Computed values

## Pd2AuTl (P4_2/mmc, #131), 4 GPa
r2SCAN meta-GGA results
average volume per atom: 17.0 Å³/atom

## NdNi4Cu (Cmmm, #65)
DFT (PBEsol) results
average volume per atom: 13.5 Å³/atom